At the r2SCAN level, an O atom (bonded to 1 In, 1 Ga and 2 Zn; 3.52 Å from the defect) at an O vacancy (charge 0; the missing O was bonded to 1 Ga and 2 Zn; nearest metals Ga at 1.6 Å, Zn at 1.7 Å, Zn at 2.1 Å, Zn at 2.9 Å and Ga at 3.0 Å) in a-InGaZnO4 (low density, 5.24 g/cc) (remark: not checked against measurements; a learned potential made the glass; includes a lasting rearrangement of the glass; with the core hole its sign may differ) shows an initial-state contribution to the O 1s binding energy shift from the average over O atoms in the defect-free film of 0.14 eV and an initial-state contribution to the O 1s binding energy shift, referenced to the same atom with no defect present of -0.13 eV.